SevenNet-0 (machine-learned potential) predicts that AlAgYLa in P4mm, No. 99 (remark: without LO-TO splitting) has an ω_max(Γ) of 191 cm^-1.

r2SCAN+SOC gives the neutral Lu vacancy in AlPtLu in Pnma, No. 62 (24-atom supercell, referenced to the pure elements) (remark: doubtful: it includes the strain energy of another functional's geometry) a ΔEf of 3.4 eV.

r2SCAN+SOC gives the neutral Tc vacancy in TcCs₂Br₄I₂ in I4/mmm, No. 139 (36-atom supercell, referenced to the pure elements) (remark: doubtful: it includes the strain energy of another functional's geometry) a ΔEf of 2.9 eV.

DFT-LDA gives the (110) surface of Mo4Cr5 in I4/mmm (18.9 Å film) a work function of 4.5 eV.

rVV10 predicts that Ta incorporated on the Cr sublattice in chromium pentafluoride in Pbcm, No. 57 (1 in every 4 substituted) has a M_tot per cell of 3 μB and a largest local magnetic moment (spin contribution) of 0.833 μB.

r2SCAN+D3(BJ) gives the neutral Ta vacancy in TaSe₂H in R3m, No. 160 (supercell size: 28 atoms) a mean radial displacement of the defect's first coordination shell (positive outward) of 0.072 Å and a maximum host-atom displacement of 0.075 Å.

r2SCAN+D3(BJ) predicts that Mg3Pt7 in C2/m has an enthalpy of formation of -0.7 eV atom⁻¹.

HSE06 hybrid DFT predicts that the neutral Cr self-interstitial in SnCrO₂ in P6₃/mmc, No. 194 (32-atom supercell, referenced to the pure elements) (remark: doubtful: it includes the strain energy of another functional's geometry) has a ΔEf of 2.8 eV.

HSEsol+SOC gives a free-standing 2D crystal of Bi₂Sb₂S₃Te₃ in Pm, No. 6 (N = 2 layers) (remark: doubtful: the gap is so narrow that the bands may be inverted) an electron band mass of 0.14 m₀.

DFT (PBEsol) predicts that BiLa₆Se₅ in C2/m, No. 12 has an enthalpy of formation of -1.8 eV atom⁻¹.

vdW-DF-cx predicts that La incorporated on the Ti sublattice (site 3 of 3) in Ti₆Ba₂O₁₃ in C2/m, No. 12 (1 in every 12 substituted) has a DOS within ~0.4 eV of EF of 0.281 states/eV per atom.

HSE06 hybrid DFT predicts that PbIn₂CaBr₆ in R3, No. 146 (remark: doubtful) has an electron band mass of 1.09 m₀.

MACE-MPA-0 (machine-learned potential) predicts that Ga₃Ni₂Ca₃ in C2/m, No. 12 has a bulk modulus of 42 GPa.

HSE06 hybrid DFT gives Ga₄Cu₂YCa in Amm2, No. 38 a calculated VBM–CBM gap of 0.0 eV.

MS-PBEl gives HgCu₂SiSSe₃ (010) in Cm, No. 8 (4.0 Å slab) a conduction band minimum below the vacuum level of 4.0 eV.

DFT (PBEsol) gives neutral antisite Ga on the P sublattice in Ga₇P₂As₅ in I-4m2, No. 119 (supercell size: 28 atoms) a calculated largest gap near EF of 0.403 eV and a calculated E_LUMO − E_HOMO of 0.000 eV.

r2SCAN meta-GGA gives neutral antisite Se on the S sublattice (site 2 of 2) in a sheet of Pt₃TeS₄Se (supercell size: 36 atoms) (remark: doubtful) an ionization energy of 5.6 eV.

r2SCAN meta-GGA predicts that Bi incorporated on the Zr sublattice in a sheet of SnZrHfSe₆ (1 in every 4 substituted) has a calculated largest gap near EF of 0.583 eV and a calculated E_LUMO − E_HOMO of 0.000 eV.

HISS predicts that a (010) film of Sc2Ni2Zn (about 8 Å thick (on the ordered crystal's own axes)) has a DOS within ~0.2 eV of EF of 0.567 states/eV per atom.

HSEsol+SOC gives Mo₂NbTa (110) in P4/mmm, No. 123 (9.0 Å slab) a DOS within ~0.2 eV of EF of 0.675 states/eV per atom.

PBE0 predicts that Pb3SnS2Se2 in Cmmm has a calculated largest gap near EF of 0.754 eV and a calculated E_LUMO − E_HOMO of 0.754 eV.

r2SCAN+SOC predicts that Mn incorporated on the Re sublattice in ReKBr₆ in R-3, No. 148 (1 in every 4 substituted) (remark: doubtful: the average over energy may be far from the value at the Fermi level itself, and can even change the other way) has a DOS within ~0.4 eV of EF of 0.546 states/eV per atom.

DFT (PBEsol) gives Hf₆CN₅ in Cmmm, No. 65 a cell volume per atom of 12 A^3/atom.

HSE06 hybrid DFT predicts that the neutral Ga vacancy (site 3 of 4) in Ga₈NAs₇ in R3, No. 146 (32-atom supercell, referenced to the pure elements) (remark: doubtful: it includes the strain energy of another functional's geometry) has a ΔEf of 2.4 eV.

r2SCAN meta-GGA predicts that Ti₃WC₄ (100) in I4/mmm, No. 139 (4.3 Å slab) has a mean nearest-neighbour distance of 2.099 Å, a geometric slab thickness excluding atomic radii of 2.215 Å and a min. internuclear distance of 2.012 Å.

HISS+SOC gives AgPt₄ (100) in I4/m, No. 87 (9.4 Å slab) a work function of 5.3 eV.

PET-MAD-S 1.6 (machine-learned potential) gives Sc5GeTe5 in C2/m a bulk modulus of 51 GPa.

PET-OMat-S (machine-learned potential) gives IrCo₃Rh₄Mn₄Si₄ in P-43m, No. 215 a bulk modulus of 205 GPa.

HSE06 hybrid DFT gives the neutral In vacancy in InV₄Nb in F-43m, No. 216 (24-atom supercell, referenced to the pure elements) (remark: doubtful: it includes the strain energy of another functional's geometry) a ΔEf of 4.8 eV.

r2SCAN+rVV10 predicts that Te substituting for Mg in rock-salt MgSe in Fm-3m (1 in 27) has an energy of substitution of 5.3 eV.

DFT (PBEsol) gives neutral antisite Sb on the Mg sublattice (site 1 of 3) in Sn₃Mg₄Ba₂Sb in P-4m2, No. 115 (supercell size: 40 atoms) (remark: doubtful) a DOS within ~0.4 eV of EF of 0.224 states/eV per atom.

r2SCAN meta-GGA gives Nb incorporated on the Sc sublattice (14-fold site) in Ru₄VSc₃ in P4/mmm, No. 123 (1 in every 12 substituted) (remark: doubtful) an energy of substitution of -0.2 eV.